Simulation summary

compound & space group & system & functional & remark & result \\
\hline
VAu6Ag & P4/mmm & neutral gold monovacancy (v_{Au}) (next to 4 Ag and 8 Au), 32-atom supercell & PBEsol+DMFT & - & largest lasting moment of a d shell in the paramagnet 3.249 μB; largest instantaneous moment of a d shell 3.423 μB \\
ZrVI6 & P-31m & substitutional selenium impurity at the iodine site (Se_{I}), 1 of 18 replaced & LDA & not the ground state; doubtful: it includes the strain energy of another functional's geometry & substitution energy 0.81 eV \\
Nb3CrC4 & Pm-3m & - & PBEsol+DMFT & - & largest lasting moment of a d shell in the paramagnet 1.545 μB; largest instantaneous moment of a d shell 2.382 μB; mass enhancement of the quasiparticles 2.539 \\
ordered NbMo0.5W2.5 & Immm & - & MACE-MPA-0 (machine-learned potential) & - & energy of formation -0.05 eV per atom \\
Sc3Pt3CuGe2 (10-10) surface & P-62m & slab thickness = 11.4 Å & PBEsol & - & surface energy 1.87 J/m² \\
GeSi3C3Sn (010) surface & Amm2 & slab thickness = 6.9 Å & r²SCAN & - & mean distance to the nearest neighbour 1.985 Å; distance between the film's outermost nuclei 6.503 Å; shortest distance between two atoms 1.845 Å \\
ZrNiGe & Pnma & - & HISS & - & theoretical band gap 0.00 eV \\
GdNbO4 & C2/c & (110) surface, 9.6 Å film & PBEsol & - & ionization potential 5.25 eV \\
PbTe3 & P4/nmm & P substituting for Te (next to 6 Te), 1 in 24 & PET-MAD-S 1.6 (machine-learned potential) & - & substitution energy 0.78 eV \\
Co4Ni & Immm & (001) surface, 6.1 Å film & r²SCAN & - & work function 4.53 eV \\
Pb4CdS5 & I4 & (110) surface, 6.5 Å film & HSE06 & - & electron affinity 2.58 eV \\
Mg14InBi & P-6m2 & - & r2SCAN+rVV10 & - & density of states within about 0.4 eV of the Fermi level 0.387 states/eV per atom \\
TlCdAsBr6 & P312 & - & HISS+SOC & - & theoretical smallest direct gap 3.570 eV; hole mass (harmonic mean over directions) 1.113 m_e \\
TiAl5 & C2/m & Ge substituting for Al (site 1 of 3), 1 in 30 & HSE06 & - & density of states within about 0.4 eV of the Fermi level 0.463 states/eV per atom \\
V2TiO5 & Cmcm & - & PBEsol & - & density of states within about 0.4 eV of the Fermi level 0.676 states/eV per atom; spin polarisation near the Fermi level 91.21 %; largest spin moment on one atom 1.438 μB \\
Sc4Pd2AuIn & R-3m & - & PBEsol & - & volume 18.9 Å³ per atom \\
Co2Al5 & P63/mmc & substitutional zinc impurity at the cobalt site (Zn_{Co}) (6-fold site), 1 of 8 replaced & r²SCAN & - & lattice constant a 7.723 Å; lattice constant c 7.463 Å; mean distance from the doped site to its 6 nearest neighbours 2.424 Å; change in volume per atom 2.134 % \\
Hf3ZrC2S2 & P3m1 & neutral hafnium monovacancy (V_{Hf}) (site 2 of 3), 32-atom supercell & r²SCAN & - & mean outward shift of the defect site's first shell of neighbours 0.108 Å; largest shift of a host atom 0.108 Å \\
Au5Cu4Ga2 & C2/m & - & r²SCAN & - & density of states within about 0.4 eV of the Fermi level 0.268 states/eV per atom \\
RuIrO4 (110) surface & I41md & slab thickness = 8.9 Å & PBEsol & - & theoretical band gap 0.00 eV \\
MnFe5Ni4 & P4mm & - & HSE06 & doubtful: differences from other cells or methods may come from unequal k-meshes, smearings or other settings & density of states within about 0.2 eV of the Fermi level 0.407 states/eV per atom; spin polarisation near the Fermi level -51.99 % \\
HfV2SnS8 & Pm & sheet, 1-layer & LDA & - & work function 6.11 eV \\
Sb5Se8 (001) surface & F-43m & slab thickness = 11.7 Å & HSEsol & - & work function 4.86 eV \\
CoTi2Ge2 & P4/mbm & - & PET-OMat-S (machine-learned potential) & - & volume 14.9 Å³ per atom \\
AcHO2 (100) surface & P21 & slab thickness = 17.0 Å & SevenNet-l3i5 (machine-learned potential) & doubtful & surface energy 0.45 J/m² \\
Ti2NbCo8Al & Fmmm & - & PBEsol & - & volume 11.5 Å³ per atom \\
Sc2ZrGa2 (100) surface & P4/mbm & slab thickness = 11.4 Å & HSE06 & - & density of states within about 0.2 eV of the Fermi level 0.842 states/eV per atom \\
U4SbPN4 & Cmmm & - & rVV10 & - & energy of formation -1.33 eV per atom \\
hR24-tungsten triboride (10-10) surface & - & slab thickness = 7.5 Å & WC & - & theoretical band gap 0.00 eV \\
Ba2LaTaO6 & R-3 & Mg substituting for Ta, 1 in 4 & PBEsol & - & substitution energy 9.07 eV \\
Ti4AlSnC2 & P-6m2 & neutral aluminum monovacancy (V_{Al}), 32-atom supercell, elemental reference states & MACE-MPA-0 (machine-learned potential) & - & defect formation energy 2.35 eV \\
PtPdCu6 & P4/mmm & neutral copper-on-palladium antisite (Cu_{Pd}), 32-atom supercell, elemental reference states & r²SCAN & - & defect formation energy 0.39 eV \\